ReWPb2O6 [Fm-3m]; DFT-PBE; magnetization M 0.1 μB/atom
V2Re2S7Te [P3m1]; PBE+D3(BJ); magnetization M 0.1 μB/atom
Ba2FeNbO6 (barium iron niobate) [P4/mmm]; AM05+U (remark: not the ground state); magnetization M 0.5 μB/atom
Co2CdMgO4 [Pm]; DFT-PBEsol (remark: not the ground state); magnetization M 0.8 μB/atom
TiMg14Li [Amm2]; DFT-PBEsol; magnetization M 0.0 μB/atom
HfTiCrN3 [I4mm], [110]–[001] shear strain: +4.5%; DFT-PBEsol; magnetization M 0.3 μB/atom
MnNiGeSn [F-43m]; MS2; magnetization M 1.1 μB/atom
Gd2InGe2 [P4/mbm]; PBE+U; magnetization M 0.0 μB/atom
VAsBr [Cmmm]; DFT-PBEsol; magnetization M 0.0 μB/atom
PtVTe4 [C2/m], uniaxial strain ∥ [001]: -2.25%, transverse dimensions constant; DFT (LDA); magnetization M 0.2 μB/atom
Ni4Fe3 [C2/m], biaxially strained by -3% in the (100) plane, cell otherwise fixed; WC; magnetization M 1.5 μB/atom
B1 erbium monosulfide; DFT-PBEsol (remark: not the ground state); magnetization M 1.1 μB/atom
TiSrLiH6 [F-43m], uniaxial [111] strain of -2%; DFT-PBEsol; magnetization M 0.1 μB/atom
SnRuBa2O6 [P4/mmm]; HSEsol (remark: doubtful); magnetization M 0.2 μB/atom
HfVS2Se2, freestanding sheet, strained +0.5% along both in-plane axes; DFT (LDA); magnetization M 0.2 μB/atom
CuNi2Co5 [P3m1], fixed Co5Ag2Cu cell; DFT (LDA); magnetization M 1.2 μB/atom